[HSE06] hexagonal La2O3 in P-3m1, Al on La's site next to N on O's site, in its lowest form at each charge (remark: not checked against measurements): P_min (q = -1, EF at VBM), lowest principal value of the elastic dipole tensor Pij (P > 0 for expansion) = -5.8 eV, intermediate principal value of the elastic dipole tensor (positive = expansive) for charge state -1, Fermi level at the VBM = -5.4 eV, maximum eigenvalue of the elastic dipole tensor Pij for q = -1 and EF = E_VBM (positive = expansive) = 2.7 eV
[HSE06] elemental silicon (Si), defect pair of a substitutional S atom and a substitutional Se atom, most favourable atomic arrangement for each defect charge: P_min (q = +1, EF at VBM), lowest principal value of the elastic dipole tensor Pij (P > 0 for expansion) = -1.0 eV, intermediate principal value of the elastic dipole tensor (positive = expansive) for charge state +1, Fermi level at the VBM = -1.0 eV, maximum eigenvalue of the elastic dipole tensor Pij for q = +1 and EF = E_VBM (positive = expansive) = 10.7 eV